DFT results

Task: estimate the r²SCAN result for Al5PtCo4 in P4/mmm.
Answer: electronic density of states near the Fermi level (within about 0.2 eV) 0.291 states/eV per atom

Task: estimate the HISS result for Al4RhW3 in Cmmm.
Answer: electronic density of states near the Fermi level (within about 0.2 eV) 0.353 states/eV per atom

Task: estimate the PBEsol result for GaAgZnCa in F-43m.
Answer: electronic density of states near the Fermi level (within about 0.2 eV) 0.405 states/eV per atom, average vF 7.720 10⁵ m/s, G_VRH 7.86 GPa, modulus of elasticity (Hill average) 22.58 GPa, single-crystal elastic constant C11 72.62 GPa and single-crystal elastic constant C12 53.97 GPa

Q: What does MS2 give for Ag2Zn2Ca in I4/mmm?
A: The electronic density of states near the Fermi level (within about 0.2 eV) is 0.425 states/eV per atom.

Task: estimate the r²SCAN+rVV10+SOC result for TaF4 in I4/mmm ((001) biaxial strain, ε = -2%).
Answer: electronic density of states near the Fermi level (within about 0.2 eV) 0.436 states/eV per atom, strain energy per atom 11.94 meV per atom and average in-plane normal stress (+ tensile, − compressive) -7.951 GPa

Task: estimate the PBEsol result for Al2InBSb4 in P3m1.
Answer: electronic density of states near the Fermi level (within about 0.2 eV) 0.119 states/eV per atom, G_VRH 26.78 GPa, modulus of elasticity (Hill average) 69.16 GPa, single-crystal elastic constant C11 87.39 GPa, single-crystal elastic constant C12 38.11 GPa and single-crystal elastic constant C13 30.14 GPa

Task: estimate the HSE06 result for AlZnCa in P4/nmm.
Answer: electronic density of states near the Fermi level (within about 0.2 eV) 0.425 states/eV per atom

Q: What does r²SCAN give for Sn2Si2Ge in R3m (-2.4% [0001] uniaxial strain)?
A: The electronic density of states near the Fermi level (within about 0.2 eV) is 0.031 states/eV per atom, the strain energy per atom is 6.219 meV per atom and the uniaxial tensile stress (negative in compression) is -3.158 GPa.

Q: What does WC give for Co2YSiP in I4mm?
A: The electronic density of states near the Fermi level (within about 0.2 eV) is 0.575 states/eV per atom, the spin polarization P close to the Fermi level is 26.09 % and the maximum site-projected spin moment is 0.512 Bohr magnetons.

Q: What does r²SCAN+SOC give for Ba2N2Br in C2/c (-2.4% [100] uniaxial strain, lateral dimensions fixed)?
A: The electronic density of states near the Fermi level (within about 0.2 eV) is 0.441 states/eV per atom.

Q: What does PBEsol give for ZnZr3N in Pm-3m (cell parameters taken from Ti3ZnN)?
A: The electronic density of states near the Fermi level (within about 0.2 eV) is 0.460 states/eV per atom, the Drude plasma energy ħω_p averaged over directions is 4.342 eV and the direction-averaged resistivity scaling figure of merit (ρ0λ) is 12.95 10⁻¹⁶ Ω m².

Q: What does HSE03 give for CuPdSc in Cmcm?
A: The electronic density of states near the Fermi level (within about 0.2 eV) is 0.573 states/eV per atom.

Task: estimate the TM result for TiHf3P4 in P3m1.
Answer: electronic density of states near the Fermi level (within about 0.2 eV) 0.273 states/eV per atom

Task: estimate the PBEsol result for Au3In2Sb5 in R3m.
Answer: electronic density of states near the Fermi level (within about 0.2 eV) 0.594 states/eV per atom

Q: What does WC give for CaIr2SiGe in I4mm (+2% biaxial strain in the (100) plane, other dimensions held)?
A: The electronic density of states near the Fermi level (within about 0.2 eV) is 0.275 states/eV per atom.

Task: estimate the PBEsol result for Cu3Au-type Ag3Au (remark: doubtful).
Answer: electronic density of states near the Fermi level (within about 0.2 eV) 0.307 states/eV per atom and average vF 10.70 10⁵ m/s